{"formula": "Be2Si2As3P", "sg": "C2", "xc": "PET-OMat-S (machine-learned potential)", "Voigt–Reuss–Hill shear modulus [GPa]": 58.29, "Young's modulus E in the Hill approximation [GPa]": 140.6, "maximum zone-centre vibrational frequency of the computational cell [cm⁻¹]": 566.0, "E_mix (ref. BeSiP2 and BeSiAs2, both I-42d) [meV/atom]": 4.605, "Poisson's ratio from the Hill-averaged bulk and shear moduli": 0.206, "longitudinal acoustic velocity (polycrystalline average) [km/s]": 6.554}
{"formula": "MnSTe", "sg": "F-43m", "xc": "DFT (PBEsol)", "Voigt–Reuss–Hill shear modulus [GPa]": 38.70, "Young's modulus E in the Hill approximation [GPa]": 98.49, "elastic stiffness constant C11 [GPa]": 113.2, "elastic stiffness constant C12 [GPa]": 51.64, "elastic stiffness constant C44 [GPa]": 45.10, "Poisson's ratio from the Hill-averaged bulk and shear moduli": 0.273}
{"formula": "TaNbBi2", "sg": "Pmm2", "xc": "PET-MAD-S 1.6 (machine-learned potential)", "Voigt–Reuss–Hill shear modulus [GPa]": 65.40, "Young's modulus E in the Hill approximation [GPa]": 166.8, "Poisson's ratio from the Hill-averaged bulk and shear moduli": 0.275, "longitudinal acoustic velocity (polycrystalline average) [km/s]": 4.102, "shear sound speed (polycrystalline) [km/s]": 2.284, "θD^el [K]": 266.6}
{"formula": "Ag3PtCu2Al2", "sg": "Fmmm", "xc": "EAM (force field)", "remark": "doubtful: it relaxed to a cell whose proportions differ from the given one's by over 8%", "Voigt–Reuss–Hill shear modulus [GPa]": 45.59, "Young's modulus E in the Hill approximation [GPa]": 122.2, "maximum zone-centre vibrational frequency of the computational cell [cm⁻¹]": 303.6, "E_mix (ref. Pt2CuAl and Ag2CuAl, both P4/mmm) [meV/atom]": 85.89, "Poisson's ratio from the Hill-averaged bulk and shear moduli": 0.340, "longitudinal acoustic velocity (polycrystalline average) [km/s]": 4.444}
{"formula": "Nb3C2", "sg": "R-3c", "xc": "PET-OMAD-S (machine-learned potential)", "Voigt–Reuss–Hill shear modulus [GPa]": 126.9, "Young's modulus E in the Hill approximation [GPa]": 324.2, "elastic stiffness constant C11 [GPa]": 409.7, "elastic stiffness constant C12 [GPa]": 133.9, "elastic stiffness constant C13 [GPa]": 175.7, "elastic stiffness constant C33 [GPa]": 394.9}
{"formula": "Ru2HfSi", "sg": "P4/mmm", "xc": "DFT (r2SCAN)", "Voigt–Reuss–Hill shear modulus [GPa]": 125.5, "Young's modulus E in the Hill approximation [GPa]": 321.6, "maximum zone-centre vibrational frequency of the computational cell [cm⁻¹]": 281.0, "Poisson's ratio from the Hill-averaged bulk and shear moduli": 0.281, "longitudinal acoustic velocity (polycrystalline average) [km/s]": 5.933, "shear sound speed (polycrystalline) [km/s]": 3.275}
{"formula": "HfW2TiSi4", "sg": "Pm", "xc": "MACE-MPA-0 (machine-learned potential)", "remark": "doubtful: it relaxed to a cell whose proportions differ from the given one's by over 8%", "Voigt–Reuss–Hill shear modulus [GPa]": 68.00, "Young's modulus E in the Hill approximation [GPa]": 179.3, "Poisson's ratio from the Hill-averaged bulk and shear moduli": 0.318, "longitudinal acoustic velocity (polycrystalline average) [km/s]": 5.112, "shear sound speed (polycrystalline) [km/s]": 2.639, "θD^el [K]": 356.5}
{"formula": "Be2Zn4S5Se", "sg": "P3m1", "xc": "MACE-MPA-0 (machine-learned potential)", "Voigt–Reuss–Hill shear modulus [GPa]": 35.27, "Young's modulus E in the Hill approximation [GPa]": 91.19, "elastic stiffness constant C11 [GPa]": 119.2, "elastic stiffness constant C12 [GPa]": 52.45, "elastic stiffness constant C13 [GPa]": 40.21, "elastic stiffness constant C33 [GPa]": 158.7}
{"formula": "Ru4Zr3Ge", "sg": "Im-3m", "xc": "PET-OMat-S (machine-learned potential)", "Voigt–Reuss–Hill shear modulus [GPa]": 82.91, "Young's modulus E in the Hill approximation [GPa]": 216.8, "maximum zone-centre vibrational frequency of the computational cell [cm⁻¹]": 247.9, "E_mix (ref. RuGe and RuZr, both Pm-3m) [meV/atom]": -44.23, "Poisson's ratio from the Hill-averaged bulk and shear moduli": 0.308, "longitudinal acoustic velocity (polycrystalline average) [km/s]": 5.618}
{"formula": "WAlS4", "sg": "Cmmm", "xc": "MACE-MPA-0 (machine-learned potential)", "Voigt–Reuss–Hill shear modulus [GPa]": 29.43, "Young's modulus E in the Hill approximation [GPa]": 75.65, "Poisson's ratio from the Hill-averaged bulk and shear moduli": 0.285, "longitudinal acoustic velocity (polycrystalline average) [km/s]": 4.477, "shear sound speed (polycrystalline) [km/s]": 2.454, "θD^el [K]": 304.2}
{"formula": "Al3InO4Cl4", "sg": "Fmm2", "xc": "HSE06+D3(BJ)", "Voigt–Reuss–Hill shear modulus [GPa]": 33.33, "Young's modulus E in the Hill approximation [GPa]": 82.19, "maximum zone-centre vibrational frequency of the computational cell [cm⁻¹]": 817.6, "E_mix (ref. InOCl and AlOCl, both Pmmn) [meV/atom]": 38.61, "Poisson's ratio from the Hill-averaged bulk and shear moduli": 0.233}
{"formula": "Pt3Ni2Cd", "sg": "P4/mmm", "xc": "PET-OMat-S (machine-learned potential)", "Voigt–Reuss–Hill shear modulus [GPa]": 56.93, "Young's modulus E in the Hill approximation [GPa]": 154.8, "elastic stiffness constant C11 [GPa]": 261.3, "elastic stiffness constant C12 [GPa]": 127.7, "elastic stiffness constant C13 [GPa]": 165.5, "elastic stiffness constant C33 [GPa]": 216.6}
{"formula": "PbGeO4", "sg": "P21/c", "xc": "DFT (PBEsol)", "Voigt–Reuss–Hill shear modulus [GPa]": 79.15, "Young's modulus E in the Hill approximation [GPa]": 207.9, "maximum zone-centre vibrational frequency of the computational cell [cm⁻¹]": 685.4, "Poisson's ratio from the Hill-averaged bulk and shear moduli": 0.313, "longitudinal acoustic velocity (polycrystalline average) [km/s]": 5.721, "shear sound speed (polycrystalline) [km/s]": 2.984}
{"formula": "HfZr3Ge2N2", "sg": "P3m1", "xc": "MACE-MPA-0 (machine-learned potential)", "Voigt–Reuss–Hill shear modulus [GPa]": 70.30, "Young's modulus E in the Hill approximation [GPa]": 184.3, "elastic stiffness constant C11 [GPa]": 243.8, "elastic stiffness constant C12 [GPa]": 120.5, "elastic stiffness constant C13 [GPa]": 129.2, "elastic stiffness constant C33 [GPa]": 216.1}
{"formula": "cubic Sr2Si", "xc": "PET-OMAD-S (machine-learned potential)", "Voigt–Reuss–Hill shear modulus [GPa]": 13.93, "Young's modulus E in the Hill approximation [GPa]": 35.57, "elastic stiffness constant C11 [GPa]": 59.70, "elastic stiffness constant C12 [GPa]": 10.02, "elastic stiffness constant C44 [GPa]": 9.26, "Poisson's ratio from the Hill-averaged bulk and shear moduli": 0.277}
{"formula": "Sr4PbO5", "sg": "I4", "xc": "DFT (PBEsol)", "Voigt–Reuss–Hill shear modulus [GPa]": 51.69, "Young's modulus E in the Hill approximation [GPa]": 130.1, "elastic stiffness constant C11 [GPa]": 170.0, "elastic stiffness constant C12 [GPa]": 56.14, "elastic stiffness constant C13 [GPa]": 50.32}
{"formula": "Na3Li3H4At2", "sg": "C222", "xc": "PET-MAD-S 1.6 (machine-learned potential)", "Voigt–Reuss–Hill shear modulus [GPa]": 11.62, "Young's modulus E in the Hill approximation [GPa]": 29.34, "maximum zone-centre vibrational frequency of the computational cell [cm⁻¹]": 871.1, "E_mix (ref. Na3H2At and Li3H2At, both I4/mmm) [meV/atom]": -4.943, "Poisson's ratio from the Hill-averaged bulk and shear moduli": 0.263, "longitudinal acoustic velocity (polycrystalline average) [km/s]": 3.016}
{"formula": "RbVOBr3Cl", "sg": "P1", "xc": "DFT (r2SCAN)", "Voigt–Reuss–Hill shear modulus [GPa]": 5.62, "Young's modulus E in the Hill approximation [GPa]": 14.16, "maximum zone-centre vibrational frequency of the computational cell [cm⁻¹]": 1053, "E_mix (ref. RbVOBr4 and RbVOCl4, both C2) [meV/atom]": -1.265, "Poisson's ratio from the Hill-averaged bulk and shear moduli": 0.261, "longitudinal acoustic velocity (polycrystalline average) [km/s]": 2.215}
{"formula": "Mg3Cd2HgS6", "sg": "P3m1", "xc": "PET-MAD-S 1.6 (machine-learned potential)", "Voigt–Reuss–Hill shear modulus [GPa]": 17.24, "Young's modulus E in the Hill approximation [GPa]": 47.08, "elastic stiffness constant C11 [GPa]": 82.39, "elastic stiffness constant C12 [GPa]": 49.75, "elastic stiffness constant C13 [GPa]": 42.28, "elastic stiffness constant C33 [GPa]": 90.22}
{"formula": "Ca2VO3", "sg": "C2/m", "xc": "DFT (r2SCAN)", "Voigt–Reuss–Hill shear modulus [GPa]": 93.57, "Young's modulus E in the Hill approximation [GPa]": 229.2, "maximum site-projected spin moment [Bohr magnetons]": 2.315, "Poisson's ratio from the Hill-averaged bulk and shear moduli": 0.225, "longitudinal acoustic velocity (polycrystalline average) [km/s]": 8.053, "shear sound speed (polycrystalline) [km/s]": 4.798}
{"formula": "InGaOSe2", "sg": "Cc", "xc": "DFT (PBEsol)", "Voigt–Reuss–Hill shear modulus [GPa]": 11.63, "Young's modulus E in the Hill approximation [GPa]": 27.55, "Poisson's ratio from the Hill-averaged bulk and shear moduli": 0.184, "longitudinal acoustic velocity (polycrystalline average) [km/s]": 2.573, "shear sound speed (polycrystalline) [km/s]": 1.601}
{"formula": "Cr3Si-type Ta3Pt", "xc": "MACE-MPA-0 (machine-learned potential)", "Voigt–Reuss–Hill shear modulus [GPa]": 105.2, "Young's modulus E in the Hill approximation [GPa]": 282.9, "elastic stiffness constant C11 [GPa]": 493.6, "elastic stiffness constant C12 [GPa]": 210.6, "elastic stiffness constant C44 [GPa]": 86.06, "Poisson's ratio from the Hill-averaged bulk and shear moduli": 0.345}
{"formula": "RbCuS", "sg": "P63/mmc", "xc": "vdW-DF2", "Voigt–Reuss–Hill shear modulus [GPa]": 21.56, "Young's modulus E in the Hill approximation [GPa]": 53.56, "elastic stiffness constant C11 [GPa]": 78.77, "elastic stiffness constant C12 [GPa]": 25.60, "elastic stiffness constant C13 [GPa]": 14.57}
{"formula": "Mg2AlBiO6", "sg": "R3", "xc": "DFT (PBEsol)", "Voigt–Reuss–Hill shear modulus [GPa]": 83.43, "Young's modulus E in the Hill approximation [GPa]": 210.7, "elastic stiffness constant C11 [GPa]": 293.6, "elastic stiffness constant C12 [GPa]": 114.8, "elastic stiffness constant C13 [GPa]": 74.91}
{"formula": "Hf2NiGa3", "sg": "R-3m", "xc": "PET-OMat-S (machine-learned potential)", "Voigt–Reuss–Hill shear modulus [GPa]": 77.99, "Young's modulus E in the Hill approximation [GPa]": 195.1, "elastic stiffness constant C11 [GPa]": 224.7, "elastic stiffness constant C12 [GPa]": 77.03, "elastic stiffness constant C13 [GPa]": 78.70, "elastic stiffness constant C33 [GPa]": 258.1}
{"formula": "MgZrPdAg", "sg": "F-43m", "xc": "EAM (force field)", "Voigt–Reuss–Hill shear modulus [GPa]": 29.32, "Young's modulus E in the Hill approximation [GPa]": 81.38, "elastic stiffness constant C11 [GPa]": 130.8, "elastic stiffness constant C12 [GPa]": 115.5, "elastic stiffness constant C44 [GPa]": 65.46, "Poisson's ratio from the Hill-averaged bulk and shear moduli": 0.388}
{"formula": "Sc5YN6", "sg": "Pmmm", "xc": "DFT (PBEsol)", "Voigt–Reuss–Hill shear modulus [GPa]": 154.3, "Young's modulus E in the Hill approximation [GPa]": 369.2, "Poisson's ratio from the Hill-averaged bulk and shear moduli": 0.197, "longitudinal acoustic velocity (polycrystalline average) [km/s]": 9.329, "shear sound speed (polycrystalline) [km/s]": 5.734, "θD^el [K]": 829.2}
{"formula": "InBNP", "sg": "P3m1", "xc": "DFT (PBEsol)", "Voigt–Reuss–Hill shear modulus [GPa]": 76.50, "Young's modulus E in the Hill approximation [GPa]": 193.3, "elastic stiffness constant C11 [GPa]": 250.7, "elastic stiffness constant C12 [GPa]": 71.27, "elastic stiffness constant C13 [GPa]": 55.71, "elastic stiffness constant C33 [GPa]": 370.6}
{"formula": "HfPdCuSi2", "sg": "I-4m2", "xc": "MACE-MPA-0 (machine-learned potential)", "Voigt–Reuss–Hill shear modulus [GPa]": 62.66, "Young's modulus E in the Hill approximation [GPa]": 166.9, "elastic stiffness constant C11 [GPa]": 206.3, "elastic stiffness constant C12 [GPa]": 132.2, "elastic stiffness constant C13 [GPa]": 134.9, "elastic stiffness constant C33 [GPa]": 288.9}
{"formula": "Y2HfTiN2O4", "sg": "C2", "xc": "MACE-MPA-0 (machine-learned potential)", "Voigt–Reuss–Hill shear modulus [GPa]": 83.94, "Young's modulus E in the Hill approximation [GPa]": 218.5, "maximum zone-centre vibrational frequency of the computational cell [cm⁻¹]": 831.1, "Poisson's ratio from the Hill-averaged bulk and shear moduli": 0.302, "longitudinal acoustic velocity (polycrystalline average) [km/s]": 6.721, "shear sound speed (polycrystalline) [km/s]": 3.583}
{"formula": "Tl4SiGe3P4", "sg": "Cm", "xc": "PET-MAD-S 1.6 (machine-learned potential)", "Voigt–Reuss–Hill shear modulus [GPa]": 28.74, "Young's modulus E in the Hill approximation [GPa]": 74.21, "Poisson's ratio from the Hill-averaged bulk and shear moduli": 0.291, "longitudinal acoustic velocity (polycrystalline average) [km/s]": 3.910, "shear sound speed (polycrystalline) [km/s]": 2.123, "θD^el [K]": 238.8}
{"formula": "Mg3ZnSe4", "sg": "R-3m", "xc": "PET-OMAD-S (machine-learned potential)", "Voigt–Reuss–Hill shear modulus [GPa]": 37.45, "Young's modulus E in the Hill approximation [GPa]": 94.59, "elastic stiffness constant C11 [GPa]": 115.4, "elastic stiffness constant C12 [GPa]": 43.72, "elastic stiffness constant C13 [GPa]": 40.24, "elastic stiffness constant C33 [GPa]": 118.8}